formula & space group & case & functional & remark & ionization potential [eV] \\
\hline
tetragonal Cu$_{2}$InAlSe$_{4}$(101) & I$\bar{4}$, #82 & Se-terminated, with Al beneath, from the bulk band edges & r²SCAN & - & 5.30 \\
triclinic potassium dimolybdate(001) & P$\bar{1}$, #2 & O-terminated, with K beneath, from the bulk band edges & r²SCAN & - & 6.70 \\
cubic strontium magnesium tungstate(100) & - & terminated by half a plane of Sr$_{2}$O$_{2}$, with MgWO$_{4}$ beneath, from the bulk band edges & HSE & - & 4.81 \\
Tm$_{2}$MgSe$_{4}$ spinel(111) & - & terminated by half a plane of Tm, with Mg beneath, from the bulk band edges & HSE & 4f levels left out & 5.49 \\
trigonal SrZn$_{2}$F$_{6}$(10$\bar{1}$0) & P$\bar{3}$1m, #162 & terminated by half a plane of SrF$_{2}$, with Zn beneath, from the bulk band edges & HSE & - & 9.28 \\
La11Mn3C18 & R-3 & (0001) surface, ending in La over La9Mn3C18, from the bulk band edges & HSE & - & 2.90 \\
tetragonal magnesium orthotitanate(100) & - & terminated by 2 O, with 2 Ti beneath, from the bulk band edges & HSE & - & 8.07 \\
aluminum phosphate-31(02$\bar{2}$1) & - & terminated by half a plane of O, with O, half a plane of O and O beneath, from the bulk band edges & HSE & - & 10.40 \\
orthorhombic LiSiB$_{6}$(001) & Cmce, #64 & LiB$_{2}$-terminated, with B beneath, from the bulk band edges & r²SCAN & - & 5.42 \\
cubic Ca$_{3}$PI$_{3}$(110) & I4$_{1}$32, #214 & terminated by half a plane of Ca$_{2}$I$_{4}$, with PI$_{3}$ beneath, from the bulk band edges & r2SCAN+rVV10 & - & 5.33 \\
rhombohedral indium fluoride(0001) & R$\bar{3}$c, #167 & terminated by half a plane of F, with In beneath, from the bulk band edges & r²SCAN & - & 11.77 \\
monoclinic HgCd$_{2}$Te$_{3}$(010) & Cc, #9 & HgCdTe$_{2}$-terminated, with Cd$_{2}$Te$_{2}$ beneath, from the bulk band edges & r2SCAN+rVV10 & - & 5.40 \\
zuktamrurite (iron diphosphide) & - & (010) surface plane, P-terminated, with Fe beneath, from the bulk band edges & r²SCAN & - & 5.94 \\
tetragonal Li$_{4}$NpO$_{5}$(101) & I4/m, #87 & Li-terminated, with O beneath, from the bulk band edges & HSE & - & 6.18 \\
cubic ordered Ga$_{0.25}$Al$_{0.75}$As(100) & P$\bar{4}$3m, #215 & terminated by Ga (out of GaAl), with 2 As beneath, from the bulk band edges & r²SCAN & - & 5.24 \\
monoclinic CsVO$_{2}$(SeO$_{3}$) & P2$_{1}$, #4 & (001) surface plane, O-terminated, with Se and O beneath, from the bulk band edges & r²SCAN & - & 7.44 \\
triclinic BiMnO(AsO$_{4}$) & P$\bar{1}$, #2 & (100) surface plane, BiO-terminated, with O beneath, from the bulk band edges & r2SCAN+U & - & 5.02 \\
BaLa2CoS5 & I4/mcm & (102) surface, ending in La over S, from the bulk band edges & r²SCAN & - & 4.84 \\
monoclinic CaLa$_{2}$PtO$_{6}$(10$\bar{1}$) & P2$_{1}$/c, #14 & O-terminated, with O, O and La beneath, from the bulk band edges & HSE & - & 5.54 \\
K2ReOCl5 & Pnma & (011) surface, ending in KCl over Cl and O, from the bulk band edges & HSE & - & 5.94 \\
cubic MgTiIrAl(110) & F$\bar{4}$3m, #216 & MgTiIrAl-terminated, with MgTiIrAl beneath, from the bulk band edges & HSE & - & 4.24 \\
Ti(CO3)2 & P21/c & (010) surface, ending in O over Ti, from the bulk band edges & r²SCAN & - & 9.64 \\
C4H14Br4N2Pb & P-1 & (112) surface, ending in 2 Br over H7Br, from the bulk band edges & r2SCAN+rVV10 & - & 5.94 \\
tetragonal BaMn$_{2}$P$_{2}$(001) & I4/mmm, #139 & terminated by half a plane of Ba, with P beneath, from the bulk band edges & r²SCAN & The ionisation energy lies outside the usual range, so it may be wrong & 1.14 \\